trigonal Mn2Fe3Al4 (space group P-3m1) by r2SCAN -> E_f -0.2 eV/atom
hexagonal LaRh6Sb4 (space group P-6m2) by r2SCAN+rVV10 -> E_f -0.7 eV/atom
LaRh2As2 (space group P4/nmm) by r2SCAN -> E_f -1.1 eV/atom
orthorhombic strontium bismuth niobate by r2SCAN -> E_f -2.5 eV/atom